Simulation summary

## Co2NiPtB4 (Cm, #8)
HSEsol+SOC results
density of states within about 0.4 eV of the Fermi energy: 0.264 states/eV per atom

## HfCrP (P-62m, #189)
WC results
density of states within about 0.4 eV of the Fermi energy: 0.657 states/eV per atom

## CuPt2NiAl4 (Pmmm, #47)
HSE results
calculated band-gap energy: 0.0 eV

## Fe3Pt2Ni(110) (P4/mmm, #123), 7.5 Å film
HSE results
remark: doubtful: it includes the strain energy of another functional's geometry
E_surf: 2.1 J m⁻²

## SrTcO3(100) (C2/m, #12), 12.2 Å film
HSE results
VBM depth below vacuum: 4.2 eV

## Ti4SnPN2(11-20) (P-6m2, #187), 4.7 Å film
HSE results
calculated band-gap energy: 0.0 eV

## SrHf2N3 (Immm, #71), V_Sr^×, 30-atom cell
r²SCAN results
density of states within about 0.4 eV of the Fermi energy: 0.221 states/eV per atom

## PdSnSe4, neutral Se vacancy (next to 2 Pd and 1 Sn) in a sheet, 36-atom cell
rev-vdW-DF2 results
VBM depth below vacuum: 5.5 eV

## CoPtSe4 (P1, #1)
HSE results
density of states within about 0.4 eV of the Fermi energy: 0.261 states/eV per atom

## MoReS3Se (Pmm2, #25), Ga_Re (next to 4 S and 2 Se), 1 in 4
r²SCAN results
remark: doubtful: it includes the strain energy of another functional's geometry
ΔE_sub: 1.2 eV

## Co4Ni3 (P63/m), (0001) surface, 7.9 Å film
r²SCAN results
⟨d_NN⟩: 2.408 angstrom
film thickness (nucleus to nucleus): 5.938 angstrom
minimum interatomic distance: 2.392 angstrom

## NaAg2Bi3ZrS8 (C2/m)
HSE results
average distance from Ag to its 6 nearest neighbors: 2.826 angstrom
average distance from Na to its 6 nearest neighbors: 2.849 angstrom

## TaPt6Al (P4/mmm, #123)
AM05 results
density of states within about 0.4 eV of the Fermi energy: 0.303 states/eV per atom

## HfPdSi (P-62m), (10-10) surface, 13.2 Å film
GGA-PBEsol results
E_surf: 2.2 J m⁻²

## Fe5Co3 (R-3m, #166), Zn_Fe (next to 5 Co and 3 Fe), 1 in 20
GGA-PBEsol results
ΔE_sub: 0.0 eV

## MgRh4Zn2Ge (P4/mmm, #123), Zn_Rh^×, 32-atom cell, from the pure elements
PET-OMat-S (machine-learned potential) results
formation enthalpy: 0.9 eV